DFT results

formula & case & method & remark & result \\
\hline
H-terminated Ge(001)-(2×1) except at the reaction site & reaction Cl* + H* → HCl(g) (recombinative desorption) with one atom from each of two neighbouring top atoms that aren't dimerised (GeH-Cl and SnH-H), slab model with a 2.56 nm² lateral cell & transition-state theory on r2SCAN+rVV10 & this method missed its lab check on barriers; a lower path may exist & log10 of the rate constant of crossing the barrier in s⁻¹ (300 °C) -0.9; log10 of the rate constant of crossing the barrier in s⁻¹ (400 °C) 1.2; log10 of the rate constant of crossing the barrier in s⁻¹ (500 °C) 2.8 \\
H-terminated Si(001)-(2×1) except at the reaction site & reaction Ge2H6(g) → Ge2H5* + H* (dissociative adsorption; Ge2H5 goes to the Ge atom and H to the Si atom) at the two atoms of one dimer (bare Si and bare Ge), slab model with a 2.36 nm² lateral cell & transition-state theory on rev-vdW-DF2//r2SCAN+rVV10 & r2SCAN+rVV10 missed its lab check on barriers & log10 of the rate constant of crossing the barrier in s⁻¹ (from the adsorbed state, 800 °C) 11.0; log10 of the rate constant of crossing the barrier in s⁻¹ (from the adsorbed state, 1000 °C) 11.2 \\
H-terminated Si(001)-(2×1) except at the reaction site & reaction H2O(g) → OH* + H* (dissociative adsorption) at the two atoms of one dimer (bare Si and bare Si), slab model with a 2.36 nm² lateral cell & transition-state theory on HSE06-D3(BJ)//r2SCAN+rVV10 with a CCSD(T) cluster correction & r2SCAN+rVV10 missed its lab check on barriers & log10 of the rate constant of crossing the barrier in s⁻¹ (from the adsorbed state, 800 °C) 11.4; log10 of the rate constant of crossing the barrier in s⁻¹ (from the adsorbed state, 1000 °C) 11.6 \\
SiO$_{2}$(101) surface in the α-cristobalite phase with a silanol number of 4.9 OH/nm² (single silanols) & etch step (*O)3Si(OCH3) + HF(g) + H2O(g) → (*O)3SiF + CH3OH(g) + H2O(g) (HF replacing OCH3, with H2O as the proton's relay), simulation box with 1.63 nm² in-plane area & transition-state theory on HSE06-D3(BJ)//r2SCAN+rVV10 with a CCSD(T) cluster correction & r2SCAN+rVV10 missed its lab check on barriers & log10 of the rate constant of crossing the barrier in s⁻¹ (from the adsorbed state, 25 °C) -12.4; log10 of the rate constant of crossing the barrier in s⁻¹ (from the adsorbed state, 250 °C) -2.5; log10 of the rate constant of crossing the barrier in s⁻¹ (from the adsorbed state, 600 °C) 2.7 \\
clean Ru(0001) & reaction Ti(NMe2)3* → Ti(NMe2)2* + NMe2* (further dissociation; following Ti(NMe2)4 → Ti(NMe2)3* + NMe2*; the grafted Ti is bonded to three Ru of the surface), slab model with a 1.01 nm² lateral cell & transition-state theory on r2SCAN+rVV10 & not checked against measurements & log10 of the rate constant of crossing the barrier in s⁻¹ (100 °C) 4.0; log10 of the rate constant of crossing the barrier in s⁻¹ (200 °C) 5.9; log10 of the rate constant of crossing the barrier in s⁻¹ (300 °C) 7.1; log10 of the rate constant of crossing the barrier in s⁻¹ (400 °C) 8.0 \\
Cl-covered Re(0001) (1.0 Cl atoms per nm² on the terrace) & etch step *ReCl3 + *Cl → ReCl4(g) (the Re is an adatom, and takes Cl from the terrace), periodic surface cell, 1.05 nm² in area & transition-state theory on rev-vdW-DF2//r2SCAN+rVV10 & not checked against measurements; a higher saddle may lie on the way; the products lie above the transition state & log10 of the rate constant of crossing the barrier in s⁻¹ (25 °C) 1.5; log10 of the rate constant of crossing the barrier in s⁻¹ (250 °C) 6.5; log10 of the rate constant of crossing the barrier in s⁻¹ (600 °C) 9.1 \\
otherwise H-covered diamond(111) & reaction CH3* → CH2* + H* (decomposition of an adsorbed fragment; the group's H moves to a surface C atom that is two bonds from its site) at two neighbouring top atoms (C-CH3 and bare C), 0.88 nm² cell & transition-state theory on HSE06-D3(BJ)//r2SCAN+rVV10 with a CCSD(T) cluster correction & r2SCAN+rVV10 missed its lab check on barriers & log10 of the rate constant of crossing the barrier in s⁻¹ (700 °C) 6.8; log10 of the rate constant of crossing the barrier in s⁻¹ (900 °C) 7.8; log10 of the rate constant of crossing the barrier in s⁻¹ (1100 °C) 8.6 \\